* HP3-silicon(IV) sulfide, Ir_Si center, on 1 of 8 sublattice sites: r2SCAN net spin moment of the cell 0.999 μB, largest spin moment on one atom 0.495 μB
* Ni5GeS2 in I4/mmm, no. 139, neutral Ni_Ge center, 32-atom host supercell: rVV10 density of states within about 0.4 eV of the Fermi level 0.806 states/eV per atom, spin polarisation near the Fermi level -10.40 %, net spin moment of the cell 1.757 μB, largest spin moment on one atom 0.807 μB
* RuCrO4 in Cmmm, (010) surface, 9.6 Å film: r2SCAN (remark: doubtful) surface energy 0.78 J/m²
* Hf5Ti2C7 in P-1, no. 2, Ta_Hf center (site 3 of 3), on 1 of 10 sublattice sites: optB88-vdW density of states within about 0.4 eV of the Fermi level 0.161 states/eV per atom